Calculated properties

| crystal | symmetry | system | theory | remark | result |
|---|---|---|---|---|---|
| α-aluminum(III) oxide | R-3c | Ca–Si complex (Ca_Al–Si_Al), charge -1, spin 1/2, about C1 symmetry, nucleus: O with 3 Al at 1.79 to 1.93 Å, 2.29 Å from the atom with the most spin | DD-PBE0 on HSE06 geometries | this charge is never the stable one | a_iso(¹⁷O) -128 MHz; ¹⁷O dipolar hyperfine coupling T (A∥ = a_iso + 2T) -15.6 MHz; C_Q(¹⁷O) 2.54 MHz; Voronoi atomic spin population ρ 0.109 electrons |
| amorphous In-Ga-Zn oxide (In:Ga:Zn = 2:1:3) | - | Zn atom (bonded to 4 O; 3.74 Å from the defect) at interstitial H (charge +1; as a hydroxyl; nearest metals Zn at 2.4 Å, Zn at 2.5 Å, Zn at 2.6 Å, Ga at 2.9 Å and Zn at 3.2 Å) | DFT (r2SCAN) | such values missed their lab check; a learned potential made the glass; includes a lasting rearrangement of the glass | ⁶⁷Zn NMR quadrupolar coupling parameter C_Q -22.6 MHz; electric field gradient asymmetry parameter 0.37 |
| non-crystalline As2Se3 | - | one H2O molecule, site of lowest insertion energy in one supercell, nearest atom of the unperturbed glass 1.5 Å from its center, tightest contact H–Se 2.37 Å | r2SCAN+rVV10 | not checked against measurements; a learned potential made the glass | energy of solution from the gas phase (negative if energetically favourable) -0.53 eV; zero-point energy correction to the solution energy 0.07 eV |
| platinum dialuminide (PtAl2) | Fm-3m | fluorite structure, uniaxial compression along [111], other stress components relaxed | DFT (r2SCAN) | past the first instability in r2SCAN | change in volume when compressed to 20% strain -8.5 %; change in volume when compressed to 22% strain -9.7 %; change in volume when compressed to 24% strain -10.5 % |
| Mn diffusion along the Σ9 (111)/(-1-15)[1-10] asymmetric tilt grain boundary in fcc Cu | - | - | RPBE | the same calculation in r2SCAN missed its lab check; metastable, as the host can rebuild around the defect; may depend on the cell's width | diffusion barrier of the Mn interstitial or interstitialcy along [1-10] 0.78 eV; diffusion barrier of the Mn interstitial or interstitialcy along [11-2] 1.71 eV |
| reaction Ru(cymene)(chd)* + O* → Ru(chd)* + cyclo[C(CH(CH3)2)CHCHC(CH3)(O)CHCH]* on Ru(10-15) precovered with 5.9 O per nm² | - | 1.69 nm² cell, chd: 1,3-cyclohexadiene, cymene: p-cymene | RPBE//rev-vdW-DF2 | the layer rearranges into a higher form than its reference, and a lower one may exist; the search may have missed a lower arrangement of the layer; an earlier saddle may be higher; the clean surface's cell may differ in width | transition-state energy relative to that on the clean surface, both referenced to the gas phase 2.49 eV |
| Ga-Zn-O in the amorphous phase (Ga:Zn at. ratio 5:1) | - | Ga atom (bonded to 4 O; to 5 O without the defect; 2.71 Å from the defect) at interstitial H (charge -1; as H on metal; nearest metals Ga at 1.6 Å, Ga at 2.6 Å, Ga at 2.7 Å, Ga at 2.8 Å and Zn at 2.9 Å) | HSE06 on r2SCAN geometries | such values missed their lab check; a learned potential made the glass; usually not the lowest form at this charge | NQCC C_Q for Ga-71 20.7 MHz |
| Si(110) with all other surface sites terminated by H | - | reaction SnH3* + H* → SnH2* + H2(g) (elimination from an adsorbed fragment; the group's H leaves with the other site's H) at two bonded surface atoms (Ge-SnH3 and Ge-H), calculated in a cell of 1.25 square nanometers | rev-vdW-DF2//r2SCAN+rVV10 | not checked against measurements; the path's product lies well above the lowest | reaction energy to the separated products 1.12 eV; reaction energy to the adsorbed products, before desorption 1.04 eV; desorption energy of the gaseous byproduct 0.08 eV |
| In-Ga-Zn oxide (amorphous, 1:2:1 metal atomic ratio) | - | O atom (bonded to 1 In, 1 Ga and 1 Zn; 2.64 Å from the defect) at interstitial H (charge -1; as a hydroxyl; nearest metals In at 2.5 Å, Zn at 2.6 Å, In at 2.7 Å, In at 2.7 Å and Zn at 2.8 Å) | HSE06 on r2SCAN geometries | such values missed their lab check; a learned potential made the glass; it may ionize in a larger cell; metals trap two of the electrons, and in HSE06 such forms are almost never as stable as charge +1; includes a lasting rearrangement of the glass | ¹⁷O quadrupolar coupling constant C_Q 4.96 MHz |
| organosilica glass (SiCOH) with equimolar CH3 and Si (model composition Si22C22O33H66) | - | reaction Si-CH3 + CH3OH → Si-OCH3 + CH4 of one molecule with one Si-CH3 bond, once the molecule has reacted with one 1.84 Å bond taken as typical, where the attacked silicon was bonded to 3 O and 1 C and the departing carbon to 3 H and 1 Si, making angles of 110°, 111° and 112° with the bond | r2SCAN+rVV10 | the glass is a bond-switching model | Si–O_mol distance at the attacked Si 1.62 Å |
| indium monophosphide (InP) | - | substitutional K on the In site (K_In), charge state -2, off-center K, free-carrier scattering neglected | HSE06 (partly with r2SCAN force constants) + T-matrix and Boltzmann transport | the same calculation in r2SCAN missed its lab check on dopants that give free carriers; the defect's scattering is probably a little low | defect density threshold for 10% suppression of κ_ph at T = 300 K 5.8e+17 cm^-3; defect density threshold for 50% suppression of κ_ph at T = 300 K 1.3e+19 cm^-3 |
| amorphous Ta2O5 surface with OH at an areal density of 4.7 nm⁻² | - | surface O atom (bonded to H and 3 Ta; 2.5 Å below the adsorbate-free surface's top heavy atom) beside intact adsorbed pyridine, adsorbed at a surface density of 0.79 × 10¹⁴ per cm² | r2SCAN ΔSCF on r2SCAN+rVV10 geometries | its lab check passed, but had no case like this; one small patch, and a learned potential made the glass; the surface is metastable, as it has a lower form | binding energy E_b of the oxygen 1s level with respect to the vacuum level of the surface without adsorbates (calibrated to one measured line) 536.91 eV; O 1s chemical shift referenced to the substrate's own O 1s line 1.67 eV; O 1s XPS shift due to initial-state effects, measured from the substrate's own peak 0.79 eV; O 1s core-level shift from the substrate line (final-state part only) 0.88 eV |